Compound & Space group & System & Method & Result \\
\hline
B2 NiMn & - & +2% biaxial strain in the (001) plane, other dimensions held & PBE & density of states within about 0.2 eV of the Fermi level 0.739 states/eV per atom; mean Fermi velocity 3.777 10⁵ m/s; spin polarisation near the Fermi level -51.55 %; largest spin moment on one atom 3.611 μB; energy relative to the unstrained cell 8.521 meV/atom; mean in-plane stress, positive in tension 5.486 GPa \\
Sr₂MnCoO₆ & P4/mmm, tetragonal & - & LAK & density of states within about 0.2 eV of the Fermi level 0.367 states/eV per atom; spin polarisation near the Fermi level -57.57 %; largest spin moment on one atom 2.766 μB \\
TaNbMo3 & R3m & +3.6% uniaxial strain along [1-100] & PBEsol & density of states within about 0.2 eV of the Fermi level 0.550 states/eV per atom \\
GeSiCSn & P3m1, trigonal & -2.4% uniaxial strain along [11-20] & PBE & density of states within about 0.2 eV of the Fermi level 0.080 states/eV per atom; energy relative to the unstrained cell 5.729 meV/atom; uniaxial stress, positive in tension -3.914 GPa \\